Task: estimate the r²SCAN+SOC result for Ag7Sn (space group Fm-3m, #225) (remark: doubtful).
Answer: density of states within about 0.4 eV of the Fermi level 0.274 states/eV per atom

Task: estimate the PET-OMat-S (machine-learned potential) result for Hf2BiSb5 (space group Cm).
Answer: bulk modulus 72 GPa

Q: What does hybrid DFT (HSE06) give for Ba4N2ClI (space group C2/m, #12)?
A: The volume is 29.6 Å³/atom.

Task: estimate the DFT (r2SCAN) result for IrCo3Si2 (space group Pmc21, #26).
Answer: magnetic moment 0.40 μB/atom

Task: estimate the HISS+SOC result for a LaAlWO6(11-20) slab (space group P312, #149) (film thickness 10.1 Å).
Answer: electron affinity 3.61 eV

Q: What does DFT (r2SCAN) give for Ni substituting for Si (site 1 of 2) in beta-B3Si (1 in every 8 substituted)?
A: The substitution energy is 2.02 eV.

Q: What does hybrid DFT (HSE06) give for a neutral O-site vacancy (site 1 of 3) in Sr3Gd4O9 (space group R3, #146) (32-atom simulation cell)?
A: The theoretical widest gap near the Fermi level is 2.755 eV, the theoretical gap between filled and empty levels is 0.894 eV, the net spin moment of the cell is 56 μB and the largest spin moment on one atom is 6.934 μB.

Task: estimate the DFT-PBEsol result for the (100) surface of Ti3Sn2N5 (space group C2/m) (10.0 Å film).
Answer: work function 3.81 eV

Task: estimate the SCAN result for the (100) facet of potassium monophosphide (KP) (space group P212121, #19) (film thickness 15.0 Å).
Answer: ionization potential 2.48 eV

Q: What does DFT (LDA) give for a two-dimensional structure of ZrTi3Se8 (remark: doubtful: the k-points may have missed a band edge, or a crossing of bands)?
A: The electron affinity is 5.46 eV.

Q: What does BEEF-vdW give for a CrFe5Ni6(100) slab (space group C2/m, #12) (film thickness 6.1 Å) (remark: doubtful)?
A: The magnetic moment is 1.10 μB/atom.

Q: What does r²SCAN+SOC give for Li substituting for Zn in FeZn2Al6 (space group P31m, #157) (1 in every 12 substituted)?
A: The density of states within about 0.4 eV of the Fermi level is 0.395 states/eV per atom.

Task: estimate the DFT-PBEsol result for BaMg6Ag2Au2 (space group Amm2).
Answer: volume 21.7 Å³/atom

Task: estimate the DFT (LDA) result for a MgHf2In3(110) slab (space group P4/mmm, #123) (film thickness 8.8 Å).
Answer: density of states within about 0.2 eV of the Fermi level 0.727 states/eV per atom

Q: What does DFT-PBEsol give for the (100) surface of RuGeSi (space group P4/nmm) (10.2 Å film)?
A: The density of states within about 0.2 eV of the Fermi level is 0.360 states/eV per atom.

Task: estimate the hybrid DFT (HSE06) result for Te substituting for Se in Mg3ZnSe4 (space group P-43m, #215) (doped with 12.5% tellurium).
Answer: theoretical widest gap near the Fermi level 2.759 eV and theoretical gap between filled and empty levels 2.759 eV